First-principles data

Task: estimate the PBEsol result for the (111) surface of L12 Fe3Pt (Pm-3m) (6.4 Å film).
Answer: surface energy σ 2.27 J m⁻²

Q: What does PET-OMat-S (machine-learned potential) give for a (100)-oriented surface of CoNi2Si6 (Immm) (film thickness 5.7 Å)?
A: The surface energy σ is 1.45 J m⁻².

Q: What does PBE give for a (11-20)-oriented surface of BrN2ScV2 (P-6m2) (film thickness 9.4 Å)?
A: The surface energy σ is 0.48 J m⁻².

Task: estimate the WC result for the (001) surface of CdSe2O5 (C2/c) (13.1 Å film) (remark: doubtful: it includes the strain energy of another functional's geometry).
Answer: surface energy σ 0.24 J m⁻²

Q: What does LDA give for a (100)-oriented surface of AgAl3La (I4mm) (film thickness 10.9 Å) (remark: doubtful: it includes the strain energy of another functional's geometry)?
A: The surface energy σ is 1.38 J m⁻².

Q: What does PBE give for a (100)-oriented surface of Cl3I2Na5 (C2/m) (film thickness 18.4 Å)?
A: The surface energy σ is 0.22 J m⁻².

Q: What does PW91 give for the (101) surface of LaRu2P2 (I4/mmm) (7.6 Å film) (remark: doubtful: it includes the strain energy of another functional's geometry)?
A: The surface energy σ is 1.51 J m⁻².

Task: estimate the MACE-MPA-0 (machine-learned potential) result for a (001)-oriented surface of wolframite-type O4ScTa (P2/c) (film thickness 10.1 Å).
Answer: surface energy σ 1.24 J m⁻²

Task: estimate the PBEsol result for a (010)-oriented surface of MgO2Zn (Cm) (film thickness 4.9 Å).
Answer: surface energy σ 1.29 J m⁻²

Q: What does vdW-DF give for the (0001) surface of MnZn3 (P63/mmc) (4.3 Å film)?
A: The surface energy σ is 1.18 J m⁻².

Q: What does r²SCAN give for the (010) surface of TiTaGe2 (Amm2) (4.5 Å film) (remark: doubtful: it includes the strain energy of another functional's geometry)?
A: The surface energy σ is 1.67 J m⁻².

Task: estimate the WC result for the (111) surface of cubic BaF2 (Fm-3m) (7.2 Å film).
Answer: surface energy σ 0.36 J m⁻²
As measured, it has a surface energy of 0.28 J/m² ((111) face, extrapolated to 0 K, cleavage or contact angle).

Task: estimate the PBE result for a (001)-oriented surface of C54 Ge2Ti (Fddd) (film thickness 13.2 Å).
Answer: surface energy σ 1.50 J m⁻²

Q: What does PBE give for a (110)-oriented surface of GeSe2Sn (Cmc21) (film thickness 12.5 Å)?
A: The surface energy σ is 0.17 J m⁻².

Q: What does PET-OMat-S (machine-learned potential) give for a (110)-oriented surface of L10 CoPt (film thickness 5.7 Å)?
A: The surface energy σ is 2.21 J m⁻².

Task: estimate the MACE-MPA-0 (machine-learned potential) result for the (11-20) surface of SrZrO2 (R3m) (3.6 Å film).
Answer: surface energy σ 0.39 J m⁻²

Task: estimate the PET-OMat-S (machine-learned potential) result for the (101) surface of EuCo2Si2 (I4/mmm) (3.6 Å film).
Answer: surface energy σ 1.68 J m⁻²

Task: estimate the r²SCAN result for a (100)-oriented surface of Al2CoNi (Pmma) (film thickness 8.1 Å) (remark: doubtful: it includes the strain energy of another functional's geometry).
Answer: surface energy σ 1.96 J m⁻²

Task: estimate the PBEsol result for a (100)-oriented surface of Si2TiV (Immm) (film thickness 3.4 Å).
Answer: surface energy σ 2.08 J m⁻²

Q: What does r²SCAN give for the (010) surface of WCrGe2Si2 (Amm2) (4.6 Å film) (remark: doubtful)?
A: The surface energy σ is 1.85 J m⁻².

Task: estimate the SevenNet-0 (machine-learned potential) result for a (110)-oriented surface of rock-salt STh (film thickness 6.0 Å).
Answer: surface energy σ 0.88 J m⁻²

Task: estimate the PBEsol result for the (001) surface of Hg2P3Cl (C2/c) (7.5 Å film).
Answer: surface energy σ 0.75 J m⁻²

Task: estimate the PBEsol result for a (100)-oriented surface of HfO4Ti (Pmn21) (film thickness 5.9 Å) (remark: doubtful: it includes the strain energy of another functional's geometry).
Answer: surface energy σ 0.40 J m⁻²

Q: What does LDA give for a (101)-oriented surface of BFe2 (I4/mcm) (film thickness 7.9 Å)?
A: The surface energy σ is 3.54 J m⁻².

Task: estimate the vdW-DF-C09 result for the (100) surface of TaNb3V2C6 (C2/m) (9.2 Å film) (remark: doubtful: it includes the strain energy of another functional's geometry).
Answer: surface energy σ 3.54 J m⁻²

Task: estimate the PBE result for a (001)-oriented surface of Au (film thickness 12.5 Å).
Answer: surface energy σ 0.90 J m⁻²
When Au (Fm-3m) is measured, the mean surface energy is 1.39 J/m² (at melting point).

Task: estimate the PET-OMAD-S (machine-learned potential) result for a (11-20)-oriented surface of AlBN2 (R3m) (film thickness 7.1 Å).
Answer: surface energy σ 1.35 J m⁻²

Q: What does PBE+U give for a (110)-oriented surface of γ-ClCu (film thickness 7.5 Å) (remark: doubtful: it includes the strain energy of another functional's geometry)?
A: The surface energy σ is 0.08 J m⁻².

Task: estimate the PBEsol result for a (110)-oriented surface of rock-salt BaSe (Fm-3m) (film thickness 13.9 Å).
Answer: surface energy σ 0.66 J m⁻²

Q: What does EAM (force field) give for the (11-20) surface of CoAg (R-3m) (6.8 Å film)?
A: The surface energy σ is 1.33 J m⁻².

Q: What does EAM (force field) give for a (11-20)-oriented surface of Ag3Pd (P-6m2) (film thickness 8.5 Å)?
A: The surface energy σ is 1.20 J m⁻².

Task: estimate the PBE result for a (100)-oriented surface of AsNbPTa (Imm2) (film thickness 8.4 Å) (remark: doubtful: it includes the strain energy of another functional's geometry).
Answer: surface energy σ 2.42 J m⁻²